{"formula": "a-InGaZnO4 obtained at a quenching rate of 270 K ps⁻¹", "case": "O atom (bonded to 1 In and 3 Zn at 2.05 to 2.11 Å), undefected host, quenched structure no. 7", "xc": "LAK on r2SCAN geometries", "remark": "such values missed their lab check; a learned potential made the glass", "¹⁷O NMR quadrupolar coupling parameter C_Q [MHz]": -3.70}